Simulation summary

| Compound | Symmetry | System | Method | Theoretical band gap [eV] |
|---|---|---|---|---|
| Cs2N3Br(100) surface | P4/mbm | 12.5 Å film | HSE06 | 4.85 |